First-principles data

- intergranular oxygen diffusion along the Σ3(112)[1-10] symmetrical tilt boundary in fcc iridium: RPBE (remark: the same calculation in r2SCAN missed its lab check) segregation energy from its most stable site in bulk Ir (negative if bound) -0.58 eV